| Compound | Space group | System | Theory | Result |
|---|---|---|---|---|
| BaCsP | P4/nmm | - | DFT-HSE06 | theoretical minimum direct band gap 1.556 eV |
| PtIr3Mo4 | Cmm2 | - | r²SCAN+SOC | density of electronic states g(E) within roughly 0.2 eV on either side of the Fermi level 0.557 states/eV per atom |
| Hf4N | Pm-3m | -2.25% uniaxial strain along [001], other dimensions held | HSE03 | theoretical bandgap 0.00 eV |
| Ga4SrO7 | C2/c | +1.6% uniaxial strain along [001], other dimensions held | r²SCAN+D4 | strain energy 2.066 meV atom⁻¹; longitudinal stress in uniaxial tension (+) or compression (−) 2.926 GPa |